Computed values

- In3SCl7 in P3m1: r2SCAN+rVV10 splitting of the top two valence bands 0.12 eV
- Sm3SbO7 in Cmcm: r2SCAN splitting of the top two valence bands 0.06 eV
- Bi4SnSe7 in P-3m1: r2SCAN+rVV10 splitting of the top two valence bands 0.12 eV
- Ag9Si2O8(NO3) in P1: r2SCAN splitting of the top two valence bands 0.06 eV
- Tl2(SeH)Cl in P21/m: r2SCAN+rVV10 splitting of the top two valence bands 0.08 eV
- CsCuZnTe2 in Cmme: r2SCAN+rVV10 splitting of the top two valence bands 0.05 eV
- CsNa2PSe4 in I-42m: r2SCAN+rVV10 splitting of the top two valence bands 0.02 eV
- Cs2HgB9Se9 in P-1: r2SCAN splitting of the top two valence bands 0.11 eV
- C10H24N2O2 in P21: r2SCAN+rVV10 splitting of the top two valence bands 0.00 eV
- K7O2Cl3 in I4/mmm: r2SCAN+rVV10 splitting of the top two valence bands 0.00 eV
- SrCaW2O8 in I-4m2: r2SCAN splitting of the top two valence bands 0.00 eV
- RbInPo2 in I4/mcm: r2SCAN+rVV10 splitting of the top two valence bands 0.00 eV
- Cs3ZnCl5 in I4/mcm: r2SCAN+rVV10 splitting of the top two valence bands 0.00 eV
- RbGaCl3 in P21/c: r2SCAN+rVV10 splitting of the top two valence bands 0.00 eV
- CsInSnCl6 in P312: r2SCAN+rVV10 splitting of the top two valence bands 1.48 eV
- Li2HfBr6 in P-31m: r2SCAN+rVV10 splitting of the top two valence bands 0.02 eV